Formula, Space group, Case, Theory, Remark, CBM effective mass [m₀]
In2AlGa2P4As, "Cm, No. 8", -2.4% strain applied along the [100] axis, r2SCAN meta-GGA, doubtful, 0.14
BaCaCdP2, "Cmc21, No. 36", same cell size and shape as BaCaZnP2, AM05, -, 0.36